HfZrO4 [Cmmm] | evGW0 from r²SCAN | minimum direct band gap (evGW0) 6.11 eV
Y2Zr2N3 [Cm] | r2SCAN meta-GGA | calculated energy gap 0.00 eV
Sb2Te2S [R-3m] | HSE06 hybrid DFT | calculated energy gap 0.45 eV
Hf2CH2 [P-3m1] | r2SCAN meta-GGA | G 129 GPa | Young's modulus 317 GPa